Calculated properties

With DFT (LDA), we obtain for a neutral V-on-Fe antisite in VFePt2 in P4/mmm (32-atom cell, from the pure elements) (remark: doubtful) an energy of formation of -0.3 eV.
With DFT (LDA), we obtain for YMnNiGe₂ in I-4m2, tetragonal a DOS near EF (about ±0.2 eV) of 0.964 states/eV per atom, a spin polarization around the Fermi energy of -4.18 % and a largest local magnetic moment (spin contribution) of 2.663 μB.
With DFT-PBEsol, we obtain for NaCdPS4 in I-4 a lowest optical-branch frequency at the BZ center (negative for an imaginary mode) of 28.06 1/cm, an orientationally averaged electronic relative permittivity εr,∞ of 4.344, a long-wavelength refractive index n∞ averaged over polarisation directions of 2.084 and a signed birefringence (nε − nω) of -0.007.
Calculations on a (100)-oriented surface of Sc₄Ru₃Co in I4/mmm, tetragonal (8.9 Å film) with r²SCAN+rVV10 yield a vacuum work function of 4.1 eV.
With DFT-HSE06, we obtain for a (100)-oriented surface of Ta₄Pt in I4/m, tetragonal (3.5 Å film) a DOS near EF (about ±0.2 eV) of 0.584 states/eV per atom.
Calculations on a Bi substitutional on Cd (site 1 of 3) in ordered Cd₀.₇₅Zn₀.₂₅Te in Pm, monoclinic (1 in 12) with DFT-HSE06 yield a computed largest eigenvalue gap in the neighborhood of the Fermi level of 1.543 eV and a computed gap between the highest occupied and lowest unoccupied levels of 0.000 eV.
With DFT (LDA), we obtain for V₂WPd₁₂ in I4/m, tetragonal a DOS near EF (about ±0.4 eV) of 0.933 states/eV per atom.
Calculations on BeZnTe₂ in Pmn2₁, orthorhombic with vdW-DF2 yield a cell volume per atom of 28 Å^3/atom.
With DFT-PBEsol, we obtain for ZnCd₅Se₃Te₂S in Pm, monoclinic a mean interatomic distance between tellurium and its 4 nearest neighbouring atoms of 2.748 Å and a mean interatomic distance between sulfur and its 4 nearest neighbouring atoms of 2.548 Å.
Calculations on Mn substituting for V in V3S4 in P63/m (1 in 12) with PET-OMat-S (machine-learned potential) (remark: doubtful: it relaxed to a cell whose proportions differ from the given one's by over 8%) yield a substitutional energy of 1.0 eV.
With DFT-HSE06, we obtain for S substituting for Br (site 2 of 2) in Cs5HBr4 in Fmmm (1 in 12) (remark: doubtful) a total spin moment per cell of 1 μB.
Calculations on a (10-10)-oriented surface of Zr₆SnBi₂ in P-62m, hexagonal (20.0 Å film) with DFT-HSE06 (remark: doubtful: it includes the strain energy of another functional's geometry) yield a surface energy of 1.4 J/m^2.